Calculations on Au-site Cd (Cd<sub>Au</sub>) in tetragonal NiAu<sub>4</sub>Cu<sub>2</sub> (I4/mmm) (6.25% Cd) with HSE06 yield a N(E) within ~0.4 eV of E<sub>F</sub> of 0.295 states/eV per atom. Calculations on tetragonal BaPt<sub>4</sub>B<sub>4</sub> (I4/m) with r²SCAN+SOC (remark: doubtful: it includes the strain energy of another functional's geometry) yield a formation energy per atom of -0.44 eV/atom. With mBEEF, we obtain for orthorhombic BaInSb (Pnma) a calculated band gap of 0.00 eV. With HSE06, we obtain for triclinic MgTaZnSn (P-1) a calculated band gap of 0.00 eV. Calculations on the (110) surface of Ca2AuBi (Fm-3m) (7.9 Å film) with HSE06 (remark: doubtful) yield a work function Φ of 3.15 eV. With rVV10, we obtain for a neutral Nb-on-W antisite defect (Nb<sub>W</sub>) in hexagonal TiW<sub>2</sub>NbSe<sub>8</sub> (P-6m2) (36-atom cell, from the pure elements) a formation energy E<sub>f</sub> of -1.03 eV. With HSE06, we obtain for YBiO4 (P2/c) (remark: doubtful: this method may have relaxed the cell to another structure than the given one) an average volume per atom of 13.0 A^3/atom. With PET-OMat-S (machine-learned potential), we obtain for Pb substituting for In in Ti4InN (P21/m) (1 in 4) a substitution energy E<sub>sub</sub> of 0.55 eV. With MGGAC, we obtain for a (110) slab of cubic KBaSb (F-43m) (11.5 Å film) a VBM depth below vacuum of 3.23 eV. Calculations on a (110)-oriented slab of Fe<sub>3</sub>PtNi<sub>2</sub> (about 7 Å thick (on the ordered crystal's own axes), with W for the outermost Fe) with PBEsol yield a N(E) within ~0.2 eV of E<sub>F</sub> of 0.875 states/eV per atom, a spin polarization around the Fermi energy of -33.71 % and a maximum atom-resolved spin moment of 2.010 μ_B. Calculations on a (11-20) slab of trigonal K<sub>2</sub>SiH<sub>6</sub> (5.3 Å film) with PBEsol yield a surface energy of 0.40 J/m^2. With HSE12s, we obtain for a sheet of Sn2InSbTe5 (Cmc21) (1 layer) a calculated minimum direct band gap of 1.271 eV.